Simulation summary

Crystal  Case  Theory  Remark  Adsorption energy before reaction (negative if bound) [eV]  Reaction energy (from the separated reactants to the separated products) [eV]  Reaction energy (from the separated reactants to the adsorbed products, before desorption) [eV]  Desorption energy of the gaseous product [eV]
low-cristobalite SiO2(101) with 4.9 single silanol groups per square nanometre  reaction O-Ni(dmap)* + H2O → O-Ni(OH)* + Hdmap (co-reactant's ligand exchange; following O-H* + Ni(dmap)2 → O-Ni(dmap)* + Hdmap; the grafted Ni is bonded to one O of the surface; dmap = 1-dimethylamino-2-propoxo), 1.63 nm² surface cell  RPBE//r2SCAN+rVV10  not checked against measurements; the reference surface isn't in its lowest form; the reference surface relaxed to a lower form  -0.35  0.41  0.27  0.14